Calculated properties

DFT-r2SCAN predicts that the Mo-doped Σ9 (114)[1-10] symmetric tilt grain boundary in fcc Rh (solute in place of Rh, solute density per area 3.26 nm⁻²) has a minimum Mo-Rh distance of 2.53 Å, a minimum Mo-Mo distance of 2.69 Å, a Bader charge of the Mo solute of 0.92 e and an expansion normal to the boundary relative to the clean boundary of 0.04 Å.